Simulation summary

| compound | symmetry | case | theory | result |
|---|---|---|---|---|
| 2H-carborundum | - | +1.6% uniaxial strain along [1-100], other dimensions held | PET-OMat-S (machine-learned potential) | E_strained − E_unstrained 4.053 meV/atom; uniaxial stress (tension positive) 7.612 GPa |
| trigonal CaSr2Te3 | P-3m1 | - | DFT (LDA) | m_e* 0.33 m_e |